According to r²SCAN+U, tetragonal Mn₃O₂F₄ (P4₂/mnm, #136) has a magnetic moment per atom of 0.00 μB/atom.
At the DFT (r2SCAN) level, orthorhombic Eu₃GeO₅ (Cmc2₁, #36) shows a calculated energy band gap of 0.00 eV.
At the DFT (r2SCAN) level, triclinic CsK₂B₄PO₁₀ (P1̄, #2) shows an E_hull of 0.0 meV atom⁻¹, an E_coh of 5.83 eV per atom and a density of 2.98 g/cm³.
According to r²SCAN+U, rhombohedral Li₂NiCoF₆ (R3, #146) has an average Bader charge of Li of 0.92 e, an average Bader charge of Ni of 1.49 e, an average Bader charge of Co of 1.55 e and an average Bader charge of F of -0.81 e.
According to DFT (r2SCAN), Zr3CSbN (P-3m1) has a main component V_zz of the EFG tensor at N of -0.39 ×10²¹ V/m², an EFG asymmetry parameter η at the N site of 0.00, a magnitude of e²qQ/h at the N site of 0.193 MHz and a highest nuclear quadrupole resonance frequency of nitrogen of 0.145 MHz.
At the DFT (r2SCAN) level, Sc4RuPd2In (R-3m) shows a real part of the dielectric constant at a wavelength of 633 nm of 1.8 and an Im(ε) at 633 nm of 10.
At the r²SCAN+U+rVV10 level, orthorhombic CoMoTeO₆ (P2₁2₁2, #18) shows a mean Co spin magnetic moment including the spin polarization it induces of 3 μ_B.
According to r²SCAN+U, trigonal Cs₂UCl₆ (P3̄m1, #164) has an energy separation between the spin-up and spin-down valence band maxima of 1.56 eV and an opposite-spin conduction band edge above the CBM of 0.92 eV.